First-principles data

crystal; symmetry; method; plasma energy ħω_p (r2SCAN) [eV]; ρ(300 K) for 8 nm × 8 nm wire from r2SCAN [micro-ohm cm]; r2SCAN electron-phonon resistivity at 77 K in the Ziman approximation [micro-ohm cm]; electron transport lifetime τ_tr at 300 K (Drude model, r2SCAN) [fs]; temperature coefficient of the phonon-limited resistivity at 300 K [% per K]; maximum-to-minimum directional resistivity ratio from the r²SCAN functional
V3NiB5; Cmcm; r2SCAN meta-GGA; 3.02; 32.5; 1.11; 20.0; 0.496; 2.63